DFT results

Crystal & Symmetry & Method & Lowest Γ-point phonon frequency excluding acoustic modes (imaginary reported as negative) [1/cm] \\
\hline
Ti$_2$N & P-31m & PET-OMat-S (machine-learned potential) & 167.1 \\